Crystal, Case, Method, Remark, Result
a-SiCN:H with 39 at.% H (modeled as Si36N22C28H54), "reaction Si-H + H2 → Si-H + H2 of one molecule with one Si-H bond, avg. over 3 typical bond sites", PBE0-D3(BJ) on r²SCAN+rVV10 geometries, "barely checked against measurements; the glass is a bond-switching model; probably about 0.2 eV too low, to judge by coupled cluster on molecules", transition-state energy (relative to the free gas and the empty glass) 2.47 eV; activation barrier (from the molecule's lowest state beside the bond) 2.58 eV
pristine Ru(0001), "reaction MoCl5 → MoCl4* + Cl* at a full inhibitor layer of (dimethylamino)trimethylsilane (bound by SiMe3(NMe2) → SiC5H14N* + ½ H2; 1.9 per nm²), less one molecule per cell,, 1.57 nm² supercell", rev-vdW-DF2//r²SCAN+rVV10, not checked against measurements; its electronic state is in doubt, "transition-state energy (relative to the separated reactants) -4.86 eV; activation barrier (from the adsorbed state) 0.53 eV; shift of the transition-state energy by the inhibitor (inhibited less uninhibited surface, each at its best site) 0.22 eV"
amorphous SiO2 with 4.1 OH per 100 Å² of surface, "reaction O-H* + Hf(NMe2)4 → O-Hf(NMe2)3* + HNMe2 (Hf(NMe2)4 = tetrakis(dimethylamido)hafnium) at a full inhibitor layer of benzotriazole (bound by benzotriazole + OH* → C6H4N3* + H2O; 2.1 per nm²), 1.45 nm² supercell", optB88-vdW//r²SCAN+rVV10, not checked against measurements; one patch of a glass that a learned potential made; the slab has a lower form, transition-state energy (relative to the separated reactants) -0.62 eV; activation barrier (from the adsorbed state) 0.61 eV; reaction energy (from the separated reactants to the adsorbed products) -2.29 eV; reaction energy (from the separated reactants to the separated products) -1.56 eV
porous methylated silica glass (SiCOH) containing two CH3 groups per three Si (modeled by Si27C18O45H54), "reaction Si-O + H2O → Si-OH + H-O of one molecule with one Si-O bond, one 1.63 Å bond chosen for a low-energy final state, first coordination shell 3 O + 1 C around the attacked Si and 2 Si around the leaving O, whose bond angle is 160°", r²SCAN on r²SCAN+rVV10 geometries, "barely checked against measurements; the glass is a bond-switching model; probably about 0.2 eV too low, to judge by coupled cluster on molecules", transition-state energy (relative to the free gas and the empty glass) 1.51 eV; activation barrier (from the molecule's lowest state beside the bond) 1.67 eV
fluorinated silica glass (SiOF) at 7 at.% F (simulated as Si36F8O68), "reaction Si-F + H2O → Si-OH + HF of one molecule with one Si-F bond, for one reaction site picked to give a low-energy transition state, where F bonded to 1 Si is displaced from Si bonded to 1 F and 3 O, breaking a 1.59 Å bond", rev-vdW-DF2 on r²SCAN+rVV10 geometries, "barely checked against measurements; the glass is a bond-switching model; probably about 0.2 eV too low, to judge by coupled cluster on molecules", transition-state energy (relative to the free gas and the empty glass) 0.65 eV; activation barrier (from the molecule's lowest state beside the bond) 0.96 eV
hydroxylated m-ZrO2(-111) with 4.5 bridging OH/nm², "reaction MoCl5 → MoCl4* + Cl* at a full inhibitor layer of trimethoxy(propyl)silane (bound by Si(nPr)(OMe)3 + H* → SiC5H13O2* + CH4O; 2.3 per nm²), 1.33 nm² supercell", r²SCAN+rVV10, "not checked against measurements; a higher saddle may lie on the way; from a constrained structure, not a true saddle", "transition-state energy (relative to the separated reactants) 2.24 eV; activation barrier (from the adsorbed state) 2.72 eV; shift of the transition-state energy by the inhibitor (inhibited less uninhibited surface, each at its best site) 5.17 eV"
"hydroxylated α-Al2O3(0001), with 15.3 bridging OH per nm²", "reaction O-AlMe2* + O3 → O-AlMe(OOOMe)* (oxidant's insertion; following O-H* + AlMe3 → O-AlMe2* + CH4; the grafted Al is bonded to one O and one OH of the surface), 1.37 nm² cell", r²SCAN+rVV10, not checked against measurements; a barrierless path may exist; a lower path may exist; a spin crossing wasn't calculated; its electronic state is in doubt; one determinant describes ozone poorly, transition-state energy (relative to the separated reactants) -1.36 eV; reverse barrier 2.18 eV
amorphous HfO2 with 6.7 OH per 100 Å² of surface, "reaction O-H* + Hf(NEtMe)4 → O-Hf(NEtMe)3* + HNEtMe (Hf(NEtMe)4 = tetrakis(ethylmethylamido)hafnium) at a full inhibitor layer of acetylacetone (enol) (bound by Hacac + OH* → C5H7O2* + H2O; 3.3 per nm²), less one molecule per cell,, 1.19 nm² supercell", ωB97M-V//r²SCAN+rVV10, not checked against measurements; one patch of a glass that a learned potential made, "transition-state energy (relative to the separated reactants) 0.27 eV; shift of the transition-state energy by the inhibitor (inhibited less uninhibited surface, each at its best site) 2.52 eV; reaction energy (from the separated reactants to the adsorbed products) 0.25 eV; reaction energy (from the separated reactants to the separated products) 0.88 eV"